We ran HSE on interstitial Au in rhombohedral BaTiO3 in R3m (remark: this charge state isn't settled) and found that its shortest Au–O bond length, q = +4 is 1.98 angstrom, its shortest Au–O bond length, q = +3 is 1.97 angstrom and its shortest Au–O bond length, q = +1 is 1.94 angstrom.